DFT results

compound & system & method & remark & quadrupole coupling C_Q of ¹⁷O [MHz] \\
\hline
amorphous InGaZnO4 of low density (4.75 g/cm³) & O atom (bonded to 3 In and 1 Zn; 3.75 Å from the defect) at an O vacancy holding one H (charge +1; as H on metal; the missing O was bonded to 1 In, 1 Ga and 2 Zn; nearest metals Zn at 1.7 Å, Zn at 1.9 Å, Ga at 2.2 Å, In at 2.5 Å and Zn at 3.1 Å) & HSE06 on r2SCAN geometries & such values missed their lab check; a learned potential made the glass; the sign means little, as η is near 1 & 2.93 \\